First-principles data

Mg6GeO8 [Fm-3m], +0.8% biaxial strain in the (001) plane by DFT-PBEsol (remark: doubtful) => hole conductivity effective mass (directional harmonic mean) 1.129 m_0
TiCoCu [#107], P = 5 GPa by DFT-r2SCAN => D(E) averaged from about 0.2 eV below to about 0.2 eV above E_F 0.606 states/eV per atom, mean magnitude of the group velocity on the Fermi surface 2.681 10⁵ m/s, spin polarization near the Fermi level -46.08 %, maximum atom-resolved spin moment 1.202 μB